Calculated properties

| Formula | Space group | Case | Theory | Average bond length from Tb to its 2 closest atoms [Å] |
|---|---|---|---|---|
| TbYCuInC | Pmmm, #47 | 1/1 SL | PBEsol | 2.470 |